{"compound": "a-InGaZnO4 (low density, 5.53 g/cc)", "system": "O atom (neighbours Ga at 1.83 Å (which has 4 O), Ga at 1.87 Å (3 O), Zn at 1.90 Å (4 O); 3.48 Å from the defect) at an O vacancy (charge 0; the missing O was bonded to 3 In and 1 Ga; nearest metals In at 1.5 Å, Ga at 1.8 Å, In at 2.6 Å, In at 2.7 Å and Ga at 3.2 Å)", "method": "r²SCAN", "remark": "not checked against measurements; a learned potential made the glass; includes a lasting rearrangement of the glass; with the core hole its sign may differ", "initial-state O 1s core-level shift (CLS) from the mean O binding energy in the defect-free film [eV]": -0.17, "O 1s binding energy shift without final-state effects, relative to the same atom in the absence of the defect [eV]": -0.33}
{"compound": "silicon carbide (SiC)", "space_group": "P63mc", "system": "C vacancy at the C-core 90° Shockley partial in the basal plane, 4H polytype, Burgers vector 1/3⟨1-100⟩, line along ⟨11-20⟩, glide plane (0001), core structure: glide set, with the double-period reconstruction, one defect per 12.3 Å of line", "method": "dielectric-dependent r²SCAN hybrid on r²SCAN geometries", "remark": "the same calculation in r2SCAN missed its lab check in Si", "dislocation binding energy with the Fermi level at the middle of the band gap, positive if attractive, defect charge +2 in the bulk and 0 at the dislocation core [eV]": 3.57}
{"compound": "L21 Au2InZr", "system": "r2SCAN structure", "method": "r²SCAN + Boltzmann transport with a constant mean free path", "remark": "this method missed its lab check", "apparent carrier conc. n_Hall at 295 K (from magnitude of avg. RH) [×10²² cm⁻³]": 1.39, "Hall-effect mobility at 295 K per nm of carrier mean free path [cm2/V·s]": 3.09}
{"compound": "hydroxylated cubic bixbyite In2O3(111) (3.4 bridging OH/nm²)", "system": "N atom (in C9H24HfN3; bonded to 2 C and Hf; accepting an H bond from O) of the adsorbed product of the step O-H* + Hf(NEtMe)4 → O-Hf(NEtMe)3* + HNEtMe, coverage 0.56 per nm²", "method": "r²SCAN ΔSCF on r²SCAN+rVV10 geometries", "remark": "not checked against measurements; the product may have lower forms", "nitrogen 1s chemical shift (initial-state part only) vs. N bonded to 2 C and Hf in gas-phase tetrakis(ethylmethylamino)hafnium [eV]": -0.03}
{"compound": "the gas-phase dissociation BBr3(py)⁺ → BBr2(py) + Br⁺", "system": "py: pyridine", "method": "ωB97M-V//ωB97X-D3(BJ)", "remark": "not checked against measurements", "ΔE of dissociation at 0 K [eV]": 5.96}
{"compound": "reaction Ru(tmm)* → Ru(CH2C(CH)CH2)* + H* on Al-terminated RuAl(100) precovered with 1.9 tmm per nm²", "system": "1.07 nm² cell, tmm: trimethylenemethane", "method": "rev-vdW-DF2", "remark": "this method missed its lab check on clean surfaces' barriers; the barrier may be too low, as DFT didn't follow the whole path", "forward barrier Ea,fwd, referenced to the adsorbed reactant [eV]": 1.73, "ETS(covered) − ETS(clean), both relative to the gas phase [eV]": -0.04}
{"compound": "amorphous SiO2 with 4.1 OH/nm²", "system": "reaction O-H* + SiH2(NEt2)2 → O-SiH2(NEt2)* + HNEt2 (SiH2(NEt2)2 = bis(diethylamino)silane), 1.45 nm² cell, gas at 10 Pa", "method": "transition-state theory on HSE06-D3(BJ)//r²SCAN+rVV10", "remark": "r2SCAN+rVV10 missed its lab check on sticking probabilities; one patch of a glass that a learned potential made; the reference surface relaxed to a lower form; the slab has a lower form", "log10 of the net rate per site in s⁻¹ at 150 °C, ignoring competing reactions": 4.1, "log10 of the net rate per site in s⁻¹ at 250 °C, ignoring competing reactions": 3.0, "log10 of the net rate per site in s⁻¹ at 350 °C, ignoring competing reactions": 1.9, "log10 of the net rate per site in s⁻¹ at 450 °C, ignoring competing reactions": 1.0}
{"compound": "Co at the Σ7 (0001) twist grain boundary in hcp Ru", "system": "one solute atom per 1.33 nm²", "method": "RPBE", "remark": "the same calculation in r2SCAN missed its lab check", "E_seg at the most favorable segregation site, relative to a substitutional site in bulk Ru (negative if bound) [eV]": -0.21}
{"compound": "the gas-phase oxidative addition Ir(acac)(CO)2 + CH4 → IrH(acac)(CH3)(CO)2", "system": "acac: acetylacetonate", "method": "PBE0-D3(BJ)//ωB97X-D3(BJ)", "remark": "the same calculation in ωB97M-V missed its lab check on activation energies", "enthalpy of the singlet transition state relative to the separated reactants at 298 K [kJ/mol]": 163.4}
{"compound": "an O vacancy near the interface of SiO2 on the polar faces of 4H-SiC", "system": "3.1 Å into the amorphous SiO2 from interface 1, the Si face, (0001), of 4H-SiC against SiO2, total charge 0, reaction: Si-Si + H2O → Si-OH + H-Si", "method": "r²SCAN + transition-state theory with a kT/h prefactor", "remark": "one path at one site in one model; a route with other bond changes is lower; more than one step, with one saddle converged; not checked against measurements", "decadic logarithm of the forward rate constant in 1/s, corrected for zero-point energy, at 125 °C": -23.5, "decadic logarithm of the forward rate constant in 1/s, corrected for zero-point energy, at 400 °C": -8.4, "log10(k_reverse [s⁻¹]) at 125 °C, incl. ZPE": -35.6, "log10(k_reverse [s⁻¹]) at 400 °C, incl. ZPE": -15.5}
{"compound": "sublimation Ga2(dmap)2(Me)4(s) → Ga2(dmap)2(Me)4(g)", "system": "molecular crystal, space group P21/c, 4 formula units per primitive cell, hypothetical packing copied from the In analogue, an ordered model of a disordered crystal", "method": "PBE0-D4//rev-vdW-DF2", "remark": "the same calculation in rev-vdW-DF2 missed its lab check on differences between like compounds", "static sublimation energy without vibrational contributions [kJ/mol]": 105.7, "ΔH_subl at 298 K (est., static energy less 2RT) [kJ/mol]": 100.8, "D4 London dispersion contribution to the sublimation energy (no vibrations) [kJ/mol]": 118.6}
{"compound": "unsupported 6-cation-layer (011) slab cleaved from ferroelectric o-Hf0.5Zr0.5O2 (Pca21)", "system": "polar axis c, Hf and Zr in alternate planes, with 1 × (OH⁻ added on the positive face and H⁺ added on the negative face) per 37 Å² cell", "method": "HSE06 on r²SCAN+rVV10 geometries", "remark": "not checked against measurements; sensitive to the arrangement of H", "vacuum level step across the film (positive-polarization side minus negative-polarization side) [eV]": 1.25, "shift in bulk-based ionization potential from the bare-slab value (averaged over both surfaces) [eV]": -0.13}
{"compound": "beta-Ga2O3", "space_group": "C2/m", "system": "N on O's site, threefold (two tetrahedral Ga neighbors) O site, charge -1, no free-carrier scattering, 1e20 defects/cm³, axes b < c < a", "method": "HSE06 (partly with r²SCAN force constants) + T-matrix and Boltzmann transport", "remark": "the same calculation in r2SCAN missed its lab check on dopants that give free carriers; the defect's scattering is probably a little low", "lattice thermal conductivity κ_lat in the [100] direction at room temperature [W/(m·K)]": 12.0, "phonon thermal conductivity in the b direction at room temperature [W/(m·K)]": 19.2, "lattice thermal conductivity κL along c* at room temperature [W/(m·K)]": 16.0}
{"compound": "Si(110), with one H on each top Si atom", "system": "O atom (in C5H9O2; bonded to H and C; donating an H bond to O) of reacted acetylacetone (enol) (turned into C5H9O2 (with H from the slab, on Si)), coverage 0.80 per nm²", "method": "r²SCAN ΔSCF on r²SCAN+rVV10 geometries", "remark": "not checked against measurements; other products may be lower", "core-level O 1s binding-energy shift (relative to O bonded to H and C in gaseous Hacac) [eV]": -0.92, "initial-state part of the O 1s shift (relative to O bonded to H and C in gaseous Hacac) [eV]": 0.24, "final-state (screening) part of the O 1s shift (relative to O bonded to H and C in gaseous Hacac) [eV]": -1.16}
{"compound": "the reaction MoOF3* → MoF3* + O* on Mo(111)", "method": "rev-vdW-DF2", "Mo-O bond length in the transition state (breaking bond) [Å]": 2.69, "transition-state imaginary-mode wavenumber with immobile slab atoms, sign dropped [cm^-1]": 173, "net Bader charge of the adsorbate at the transition state [e]": -2.10, "ZPE correction to the forward barrier [eV]": -0.02}
{"compound": "SiH3 adlayer on Si-terminated NiSi2(111)", "system": "1.15 nm² cell", "method": "rev-vdW-DF2", "surface work function at 5.2 adsorbates/nm² [eV]": 4.68, "mean atoms-in-molecules (Bader) net charge per adsorbate at 5.2 per square nanometre [e]": 0.08, "surface work function at 6.1 adsorbates/nm² [eV]": 4.69, "mean atoms-in-molecules (Bader) net charge per adsorbate at 6.1 per square nanometre [e]": 0.07, "surface work function at 6.9 adsorbates/nm² [eV]": 4.69, "mean atoms-in-molecules (Bader) net charge per adsorbate at 6.9 per square nanometre [e]": 0.07}
{"compound": "gas-phase dissociation MnCp(OH) → Mn(OH) + Cp", "method": "ωB97M-V//ωB97X-D3(BJ)", "remark": "not checked against measurements", "BDE at 0 K [eV]": 3.34}
{"compound": "hydroxylated α-Al2O3(0001), with 15.3 bridging OH per nm²", "system": "reaction O-H* + AlMe2(OiPr) → O-AlMe(OiPr)* + CH4 (first ligand exchange), 1.37 nm² cell", "method": "rev-vdW-DF2//r²SCAN+rVV10", "remark": "r2SCAN+rVV10 missed its lab check on barriers", "Ea from the adsorbed state [eV]": 0.73, "relative energy of the transition state (zero = separated reactants) [eV]": -1.26, "Ea,rev (from adsorbed products) [eV]": 1.33}
{"compound": "a 5-layer stack of WS2 in AbA CaC AbA CaC AbA stacking", "system": "sites lettered from the bottom, anions in capitals", "method": "r²SCAN+rVV10", "lattice constant set equal to that of the freestanding monolayer [Å]": 3.173, "dipole potential step (upper vacuum relative to lower vacuum) [mV]": 0.0, "out-of-plane polarization P_2D (positive upward) [pC/m]": 0.000}
{"compound": "Pb4Pt", "space_group": "P4/nbm", "system": "r2SCAN structure", "method": "GGA-PBEsol", "ρλ along the a axis at constant λ [×10⁻¹⁶ Ω m²]": 16.1, "resistivity–mean free path product for transport along c, constant-λ approximation [×10⁻¹⁶ Ω m²]": 14.3, "resistivity scaling figure of merit ρλ (constant-λ approximation, from orientation-averaged σ) [×10⁻¹⁶ Ω m²]": 15.4}
{"compound": "amorphous In-Ga-Zn oxide (In:Ga:Zn = 2:3:1)", "system": "In atom (with a share of the trapped electrons; neighbours O at 2.13, 2.20, 2.21 and 2.32 Å; nearest metal Ga at 2.70 Å; 2.87 Å from the defect) at interstitial H (charge -1; as a hydroxyl; nearest metals Zn at 2.5 Å, Ga at 2.6 Å, In at 2.8 Å, In at 2.9 Å and In at 3.0 Å)", "method": "HSE06 ΔSCF on r²SCAN geometries", "remark": "not checked against measurements; a learned potential made the glass; metals trap two of the electrons, and in HSE06 such forms are almost never as stable as charge +1; includes a lasting rearrangement of the glass; without the cell's charged background, about 0.2 eV higher per unit of positive charge", "ΔEB(In 3d) with respect to the pristine-film In average [eV]": -0.53}
{"compound": "indium(III) phosphide (InP)", "system": "rhenium-for-indium substitution, in the growth that favours it most, with chemical potentials relative to the elements of -0.15 eV for Re and -0.05 eV for In", "method": "r²SCAN+rVV10 with HSE06 band edges", "remark": "the defect may not keep this charge in a larger cell; not checked against measurements", "formation energy at the VBM for charge state +3 [eV]": 2.20}
{"compound": "Ba-doped SrTiO3 perovskite (1 Ba replacing Sr per 4 f.u.)", "system": "(001) film at +2% biaxial strain, space group Pm, pseudocubic axes a ≤ b, single domain at 0 K and fixed strain", "method": "GGA-PBEsol", "remark": "the same calculation in r2SCAN+rVV10 missed its lab check; functionals give different space groups; for one orientation of the dopants; the cell is polar, so this may be a frozen ferroelectric's response; omits the quantum motion that keeps real SrTiO3 non-polar", "average static dielectric constant": 71.1, "static k value in the film thickness direction": 104, "total (electronic + ionic) dielectric constant along a": 53.4, "static dielectric constant along b": 55.6, "static permittivity εc": 104}
{"compound": "isolated neutral Cu–Ir atom pair", "system": "lowest electronic state found, relative to the separate atoms", "method": "scalar-relativistic ωB97M-V", "remark": "not checked against measurements", "interaction energy at a separation of 0.8 Å [eV]": 435.2, "interaction energy at a separation of 0.9 Å [eV]": 257.8}